| formula | symmetry | case | theory | mean nearest-neighbour distance [Å] | film thickness (nucleus to nucleus) [Å] | shortest interatomic distance [Å] |
|---|---|---|---|---|---|---|
| lead dichloride(110) surface | Fm3̄m | 7.3 Å film | PBEsol | 2.909 | 4.808 | 2.824 |